Computed values

Formula; Space group; Case; Functional; Remark; Result
InGaZnO4; P2/m; vanadium (V, which isn't a vacancy) on Ga's site, Ga and Zn ordered in rows, charge 0, spin 1, about Cs symmetry, nucleus: V with 5 O at 1.89 to 2.14 Å, part of the defect and with the most spin; HSE; "transition-metal guests' couplings missed their lab check; the orbital term is left out, and may be large"; "smallest-magnitude principal value of the ⁵¹V hyperfine tensor -53.5 MHz; A(⁵¹V) principal value (second largest in magnitude) -153 MHz; A(⁵¹V) principal value (largest in magnitude) -160 MHz; core spin-polarization contribution to A_iso(⁵¹V) -235 MHz"
Ga–N bond cleavage in Ga(OH)2(H2O)-NHGa(OH)2(H2O) (a cluster model of GaN) by HF2⁻ in aqueous solution; -; 3 further explicit waters, etchant at 1 mol/L, a path on which the metal first binds the new group; ωB97M-V/C-PCM//B3LYP-D4; "this method missed its lab check; the metal has fewer neighbors than in many solids, so may react far more easily than its film; the metal may hold too few waters; ωB97M-V's barriers on metals are below measured ones; forms with a further bridge, which can be much lower, were left out"; "activation free energy at 25 °C (largest rise from the reactants or any earlier minimum) 46.7 kJ mol⁻¹; log10 of the Eyring rate constant per bond (s⁻¹) at 25 °C and 1 M etchant 4.6"
zinc blende InP; F-43m; complex of Cd replacing In and C replacing P, charge -1, spin 1/2, about C3v symmetry, nucleus: In with 4 P at 2.55 to 2.56 Å, 4.68 Å from the atom with the most spin, mean of 3 alike; PBEsol on HSE06 geometries; -; Voronoi spin population of the atom 0.000 electrons
wurtzite Al0.67Sc0.33N(0001) slab between two VN(001) contacts held at equal potential; -; 8 cation planes thick, ordered alloy with zigzag chains of the rarer cation, rock-salt VN strained to fit the film, abrupt single-domain model, planes counted from the interface that the polarization points away from; r2SCAN+rVV10; not checked against measurements; "Bader charge averaged over the cations in cation plane 7 2.23 e; Bader charge averaged over the cations in cation plane 8 2.20 e"